Computed values

When the (101) surface of Ti5Fe4Ga (space group P4/mmm) (11.5 Å film) is calculated with r2SCAN-L (remark: doubtful: it includes the strain energy of another functional's geometry), the surface energy is 2.6 J m⁻².

We ran HSE06 on the (100) surface of LaPdZnGa2 (space group I-4m2) (6.5 Å film) (remark: doubtful: it includes the strain energy of another functional's geometry) and found that its surface energy is 1.2 J m⁻².

When the (001) face of barium tin telluride (Ba2SnTe3) (space group No. 15) (13.6-Å-thick slab) is calculated with PET-OMAD-S (machine-learned potential), the surface energy is 0.3 J m⁻².

When the (100) face of lead tin telluride (Pb4SnTe5) (space group No. 71) (6.8-Å-thick slab) is calculated with PBEsol, the surface energy is 0.5 J m⁻².

We ran TM on the (11-20) face of Mg2Cd3Se3Te2 (space group No. 160) (8.8-Å-thick slab) (remark: doubtful: it includes the strain energy of another functional's geometry) and found that its surface energy is 0.4 J m⁻².

We ran PET-MAD-S 1.6 (machine-learned potential) on the (11-20) face of GePbC (space group No. 164) (5.8-Å-thick slab) and found that its surface energy is 1.0 J m⁻².

When the (001) face of titanium selenide (TiSe2) (space group No. 227) (5.0-Å-thick slab) is calculated with optB88-vdW (remark: doubtful: it includes the strain energy of another functional's geometry), the surface energy is 0.5 J m⁻².

When the (100) surface of VMnGa (space group I4mm) (11.8 Å film) is calculated with r²SCAN (remark: doubtful), the surface energy is 0.5 J m⁻².

We ran r2SCAN+rVV10 on the (100) face of barium manganese iron phosphide (BaMnFeP2) (space group No. 119) (5.7-Å-thick slab) (remark: doubtful: it includes the strain energy of another functional's geometry) and found that its surface energy is 1.2 J m⁻².

When the (010) face of cesium selenide (Cs2Se) (space group No. 43) (14.4-Å-thick slab) is calculated with HISS (remark: doubtful: it includes the strain energy of another functional's geometry), the surface energy is 0.1 J m⁻².

We ran PET-OMat-S (machine-learned potential) on the (110) face of scandium hafnium phosphide (ScHfP2) (space group No. 141) (7.4-Å-thick slab) and found that its surface energy is 1.5 J m⁻².

We ran EAM (force field) on the (110) face of Ag3Al7 intermetallic (space group No. 12) (8.7-Å-thick slab) and found that its surface energy is 1.1 J m⁻².

When the (11-20) surface of Mg8ScPt6 (space group R-3) (7.7 Å film) is calculated with r²SCAN, the surface energy is 1.4 J m⁻².

We ran r2SCAN+SOC on the (110) face of lanthanum bismuth telluride (La2BiTe) (space group No. 141) (9.2-Å-thick slab) and found that its surface energy is 0.9 J m⁻².

We ran LDA on the (110) surface of LiScPdSn (space group F-43m) (4.6 Å film) (remark: doubtful: it includes the strain energy of another functional's geometry) and found that its surface energy is 1.5 J m⁻².

We ran r²SCAN on the (110) face of titanium palladium sulfide (Ti4PdS8) (space group No. 119) (9.9-Å-thick slab) and found that its surface energy is 0.4 J m⁻².